Rh(CO) adsorbed on the mixed aluminum/rhodium-terminated (110) face of RhAl already carrying 11.9 aluminum adatoms per square nanometer, cell cross-section 1.01 nm^2 / RPBE//rev-vdW-DF2 (remark: the same calculation in rev-vdW-DF2 missed its lab check on clean surfaces) / E_f (vs. Rh(s), CH₄(g), H₂O(g), H₂(g)) -0.23 eV / ΔE_ads relative to the clean surface (positive = weaker adsorption) -2.03 eV
reconstructed clean monoclinic HfO₂(001) after O → 2 Br replacement at a density of 2.8 per nm², recoil ejection of HfBr from the surface, outward normal recoil of the entire HfBr group, E = 15.04 eV (3 Hf-O + 1 Hf-Br bonds to the substrate, Hf depth 2.47 Å from the topmost atom), 1.06 nm² lateral cell, 0 K, 1 trajectory, ejected fragment = kicked atoms + ligands carried along − any that split off / r2SCAN molecular dynamics (remark: may be off, as the trajectory didn't conserve energy well) / E_⊥ of the departing fragment at 190.48 fs 1.10 eV
a shorted capacitor of wurtzite AlN (0001) between Ti-ended TiN(111) electrodes, 8 cation planes thick, rock-salt TiN strained to fit the film, abrupt single-domain model, with 1/3 N added for each outermost cation at its top interface, polarized away from the top interface / LDA on r2SCAN+rVV10 geometries (remark: not checked against measurements) / out-of-plane electric field E_film (negative if opposed to the polarization P) -2.7 MV/cm
a-Ga₂O₃, O atom (bonded to 3 Ga; 2.75 Å from the defect) at an O vacancy holding one H (charge +1; as H on metal; the missing O was bonded to 3 Ga; nearest metals Ga at 1.7 Å, Ga at 1.9 Å, Ga at 2.8 Å, Ga at 2.9 Å and Ga at 3.2 Å) / r2SCAN (remark: such values missed their lab check; a learned potential made the glass) / oxygen-17 quadrupolar coupling C_Q 5.70 MHz / η (EFG) 0.48
substitutional niobium on an molybdenum site in a-Mo₂C, unweighted average over sites / RPBE on r2SCAN geometries (remark: not checked against measurements; a learned potential made the glass) / substitution energy with bulk Nb and bulk Mo as reference states -0.40 eV
α-Al₂O₃, aluminum-site platinum, charge state 0, total spin 1/2, approximate point group C1 / r2SCAN on HSE06 geometries / integrated spin density summed over all Al sites 0.00 electrons / integrated spin density summed over all O sites 0.39 electrons / integrated spin density summed over all Pt sites 0.61 electrons
clean Si(111) 2×2 adatom reconstruction, band of the scissor of AsH2 bonded to Si (one mode per cell) at the reacting site after the step AsH3(g) → AsH2* + H* (at an adatom and the nearest rest atom (bare Si and bare Si)), supercell cross-section 1.5 nm² / rev-vdW-DF2 (remark: not checked against measurements; the product may have lower forms) / infrared band strength per cell for out-of-plane polarisation 1.5 km/mol
unpassivated TiN(100) surface, reaction SiCl3* → SiCl2* + Cl* (further dissociation; following Si2Cl6 → SiCl3* + SiCl3*; the grafted Si is bonded to no atom of the surface; SiCl3 = trichlorosilyl), periodic surface cell, 1.16 nm² / rev-vdW-DF2//r2SCAN+rVV10 (remark: not checked against measurements; its electronic state is in doubt) / activation energy E_a 0.68 eV / reverse activation energy 0.60 eV
antipolar orthorhombic (Pbca) ZrO2 with La on 12.5% of the cation sites and compensating vacancies on 3.12% of the O sites, clamped to the polar phase's (001) plane at +2% biaxial strain, in its own lowest orientation, one quasi-random Zr28La4O62 cell / PBEsol (remark: not checked against measurements; the polar phase is strongly distorted) / energy relative to the polar o-phase (Pca2_1) film -9.5 meV per formula unit
ZrSi2 [Cmcm], Ga on Zr's site, rich limits set by the pure elements or spontaneous vacancies, ignoring other compounds / RPBE on r2SCAN geometries (remark: not checked against measurements) / defect formation energy of dissolved Ga, Zr-rich chemical potentials, bulk Ga reference 3.89 eV / defect formation energy of dissolved Ga, Si-rich chemical potentials, bulk Ga reference 2.23 eV
Br-precovered Mo(110) (5.3 Br per nm²) with adsorbed CH₃CHI, cell cross-section 1.12 nm^2 / r2SCAN+rVV10//rev-vdW-DF2 (remark: the same calculation in rev-vdW-DF2 missed its lab check on clean surfaces; an adsorbed state may be short-lived) / E_f [CH₄(g)/HI(g)/H₂(g) reference] 3.28 eV
gaseous ReO3(OMe), name: methoxotrioxorhenium / G0W0@ωB97X-D3(BJ)//ωB97X-D3(BJ) (remark: not checked against measurements) / binding energy of occupied level 7, counted from the highest, with levels of like energy grouped 15.8 eV / binding energy of occupied level 8, counted from the highest, with levels of like energy grouped 17.1 eV / binding energy of occupied level 9, counted from the highest, with levels of like energy grouped 17.8 eV / binding energy of occupied level 10, counted from the highest, with levels of like energy grouped 23.7 eV / binding energy of occupied level 11, counted from the highest, with levels of like energy grouped 29.4 eV / binding energy of occupied level 12, counted from the highest, with levels of like energy grouped 32.2 eV
a-In–Ga–Zn–O with cation ratio In:Ga:Zn = 4:1:1, O atom (bonded to 3 In and 1 Ga at 1.88 to 2.63 Å), pristine structure from quench run 5 / r2SCAN with semicore states (remark: such values missed their lab check; a learned potential made the glass) / oxygen-17 quadrupolar coupling C_Q 4.39 MHz
layered hexagonal phase of Al₀.₆₇Sc₀.₃₃N containing magnesium at 4.17% and silicon at 4.17% of the cation sites, constrained to stay flat, σ = 0, single SQS configuration, Al₂₈Sc₁₆Si₂Mg₂N₄₈ / r2SCAN (remark: not checked against measurements) / a lattice parameter 3.443 Å / unit-cell edge c 4.273 Å
Ti₂N [P4₂/mnm], boron at an interstitial site, B₂H₆/H₂ atmosphere at 1 bar per gas, in the absence of compound formation / RPBE on rescaled r2SCAN geometries (remark: not checked against measurements; beyond the dilute limit, so only a formal value) / log10 of the boron solubility (atoms per host atom) at 400 °C 1.2 / log10 of the boron solubility (atoms per host atom) at 800 °C 3.0
wurtzite AlN [P6₃mc], aluminum-site gallium complexed with the nitrogen vacancy, charge -2, spin 1/2, about Cs symmetry, nucleus: Al with 4 N at 1.86 to 1.90 Å, 5.25 Å from the atom with the most spin, mean of 2 alike / DD-PBE0 on HSE06 geometries / quadrupole coupling constant C_Q(²⁷Al) -2.96 MHz / Voronoi spin population of the atom 0.010 electrons
clean Ta(110), surface Ta atom (bonded to H and 10 Ta, and to C and Si of the adsorbate; 0.2 Å above the adsorbate-free surface's top heavy atom; one of 2 alike) beside reacted SiMe3Cl (split into C3H9Si (on Ta) and Cl (on Ta)), adsorption density 0.81 nm⁻² / r2SCAN ΔSCF on r2SCAN+rVV10 geometries (remark: its lab check passed, but had no case like this; other products may be lower) / Ta 4f7/2 core-level binding energy (CLBE, Fermi-level reference, aligned to one measured peak) 22.09 eV / ΔE_B(Ta 4f7/2) relative to the substrate line 0.52 eV / Ta 4f7/2 XPS shift due to initial-state effects, measured from the substrate's own peak 0.61 eV / ΔBE_final(Ta 4f7/2) vs. substrate peak -0.09 eV
interstitial O in amorphous In-Ga-Zn oxide (In:Ga:Zn = 1:2:1), at a site where it rests at charge 0 as a peroxide ion, with O bonded to Ga at 1.91 Å, Zn at 1.94 Å, and O bonded to Ga at 1.87 Å / DD-PBE0 (remark: a learned potential made the glass; not checked against measurements, and a related check on crystals missed; a single hole may be bound too weakly; one site in one model; includes a lasting rearrangement of the glass) / (−1/−2) defect level below the bottom of the conduction band 2.01 eV / (−1/−2) defect level above the top of the valence band 1.83 eV
α-GaN, gallium-site cadmium complexed with gallium-site manganese, charge -1, spin 2, about Cs symmetry, nucleus: Mn with 4 N at 1.87 to 2.01 Å, part of the defect and with the most spin / HSE06 / Voronoi spin population of the atom 3.821 electrons / PAW-sphere s spin population of the atom 0.025 electrons / local p-channel spin population (PAW-sphere projection) 0.056 electrons / d-orbital spin population in the atom's PAW sphere 3.647 electrons
Si diffusion in bulk fcc Ir / r2SCAN (remark: this method missed its lab check) / migration energy of the substitutional silicon–iridium vacancy complex 1.70 eV
cubic ZnTe, zinc-site calcium / DD-RSH-CAM / only stable charge state q 0.00 e
Sr-Sn co-doped wurtzite GaN with 16.7% Sr and 16.7% Sn on the cation sites, no applied stress, one quasirandom Ga₃₂Sr₈Sn₈N₄₈ supercell, lowest-energy route found for polarity inversion of 48 f.u., path unconstrained / r2SCAN+rVV10 (remark: not checked against measurements) / switching barrier E_b 67.4 meV per formula unit
surface reaction OH_ad → H_ad + O_ad on Rh(211) in the presence of 7.5 preadsorbed C per nm², cell cross-section 1.07 nm^2 / harmonic transition-state theory on RPBE//rev-vdW-DF2 (remark: the surface itself rearranges; the search may have missed a lower arrangement of the layer; may include a further rebuilding of the surface) / log10(k_1/s⁻¹), forward step, T = 200 °C -0.7 / log10(k_1/s⁻¹), forward step, T = 300 °C 1.7 / log10(k_1/s⁻¹), forward step, T = 400 °C 3.3 / log10 k_b (s⁻¹ per site, unit coverages) at 300 °C 3.3
O interstitial in an amorphous In-Ga mixed oxide (In:Ga = 3:1 by moles of metal), where, in charge state 0, a peroxide bond joins an O lying 2.11 and 2.13 Å from two In atoms to an O lying 2.12 Å from In and 2.14 Å from Ga / HISS (remark: a learned potential made the glass; not checked against measurements, and a related check on crystals missed; a single hole may be bound too weakly; one site in one model; includes a lasting rearrangement of the glass) / effective U parameter (correlation energy) -0.53 eV
unsupported 6-cation-layer HfO₂ (001) slab cleaved from the antipolar Pbca phase, indices referred to a 10.0 × 5.2 × 5.0 Å cell, clean surfaces, 2 La substituting for Hf and 1 O vacancy per 52 Å² surface cell, dopants in the second cation layer from the surface / r2SCAN+rVV10 (remark: not checked against measurements; includes a lasting rearrangement of the host) / mean Δ bond vector, doped vs undoped, in cation layer 1 from the dopant-side face 1.04 Å / mean Δ bond vector, doped vs undoped, in cation layer 2 from the dopant-side face 0.70 Å / mean Δ bond vector, doped vs undoped, in cation layer 3 from the dopant-side face 0.28 Å / mean Δ bond vector, doped vs undoped, in cation layer 4 from the dopant-side face 0.07 Å / mean Δ bond vector, doped vs undoped, in cation layer 5 from the dopant-side face 0.04 Å / mean Δ bond vector, doped vs undoped, in cation layer 6 from the dopant-side face 0.03 Å
AlH(CH₃)₂* → AlH(CH₃)* + CH₃* on the (111) face of Al₃Sc, Al/Sc-terminated, with 8.6 Br nm⁻² preadsorbed, cell cross-section 1.16 nm^2 / RPBE//rev-vdW-DF2 (remark: no saddle, and the path may rise further) / maximum energy along the proposed reaction path, relative to the gas-phase reactant 1.87 eV
(001)-oriented ferroelectric KNbO₃ film (P4mm) sandwiched between short-circuited ruthenium-terminated RuAl(001) electrodes, film 16 cation planes thick, bottom/top terminal layers NbO₂/KO, CsCl-type RuAl electrodes adopting the film's in-plane lattice parameter, abrupt, single-domain, polarization directed away from the upper interface / TASK on r2SCAN+rVV10 geometries (remark: the same calculation in HSE06 missed its lab check; the electrode is strained by up to 5.8%; sensitive to the k-mesh; carriers spilled into the film in r2SCAN+rVV10, so barriers and fields reflect a pinned band edge, not the interface) / n-type SBH (polarization away from the interface) 0.22 eV / electron Schottky barrier height with polarization pointing toward the interface -0.38 eV / hole barrier height for polarization directed away from the interface 2.22 eV / Φ_p (P pointing toward the interface) 2.82 eV
Si₂N₂O (amorphous, surface groups per nm²: 1.7 NH₂, 3.4 OH, 3.4 NH), etch step (*N)(*O)2Si(NH2) + HCl(g) → (*O)2SiCl(NH2) + *NH (HCl breaking the Si-N back bond), 1.18 nm² slab cell, reaction at the Si with starting bonds of 1.63 and 1.64 Å to O and 1.71 and 1.72 Å to N, of which the 1.72 Å one is cleaved / r2SCAN+rVV10 (remark: one patch of a glass that a learned potential made; one site of one small amorphous model; the surface is metastable, as it has a lower form) / ZPE correction to E_TS (referenced to the separated reactants) 0.01 eV
substrate-free Hf₀.₅Zr₀.₅O₂ film with a thickness of 8 cation layers, cut parallel to the (101) plane of the polar Pca21 crystal, [001] polar axis, Hf and Zr on alternating atomic planes, HF adsorbed on both surfaces at 1 per 37 Å² each / r2SCAN+rVV10 (remark: not checked against measurements; only metastable; rough) / triplet–singlet energy difference (positive when the singlet is lower) 4.7 eV
hydroxylated (0001) slab of hexagonal La₂O₃ (OH coverage: 10.0 nm⁻²), C atom (in C4H13N2OZr; bonded to 3 H and N; one of 4 alike) of the adsorbed product of the step O-Zr(NMe2)3* + H2O → O-Zr(NMe2)2(OH)* + HNMe2 (earlier: Zr(NMe2)4 binds at O-H and loses NMe2 as HNMe2), adsorption density 0.83 nm⁻² / r2SCAN ΔSCF on r2SCAN+rVV10 geometries (remark: not checked against measurements; one of several forms of this termination; the surface is metastable, as it has a lower form; the product may have lower forms) / initial-state part of the C 1s shift (relative to C bonded to 3 H and N in gaseous Zr(NMe2)4, a mean over 8 such atoms) -1.01 eV
solid Fe(tmeda)(C6H14N3)2 (C6H14N3 has SMILES CC[N-]N=NC(C)(C)C), molecular crystal, space group Pna21, 4 formula units per primitive cell, an ordered model of a disordered crystal / r2SCAN-D4//rev-vdW-DF2 (remark: the same calculation in rev-vdW-DF2 missed its lab check on differences between like compounds) / sublimation energy excluding zero-point and thermal contributions 114.1 kJ mol⁻¹ / latent heat of sublimation at 298 K, estimated by subtracting 2RT from the static energy 109.1 kJ mol⁻¹ / D4 dispersion contribution to the static sublimation energy 79.8 kJ mol⁻¹
HNMe2 adsorbed on zinc-blende ZnS(110), with one H2S for each top Zn, a third of them split into SH and H, associative (non-dissociative) adsorption at 0.82 nm⁻² / ωB97M-V//r2SCAN+rVV10 (remark: not checked against measurements; the surface is metastable, as it has a lower form; at best metastable, as a reacted form is lower in r2SCAN+rVV10) / adsorption energy E_ads (negative = exothermic) -0.48 eV